Computed values

- diamond-cubic Ge (space group Fd-3m), vacancy of Ge next to interstitial H, at the measured lattice, charge -3, atom: Ge with 1 H at 1.54 Å and 3 Ge at 2.43 to 2.44 Å, 1.5 Å from the defect: DFT-r2SCAN Bader charge of Ge (ground state) 0.25 e, change in the Bader charge of Ge (from the perfect crystal) 0.25 e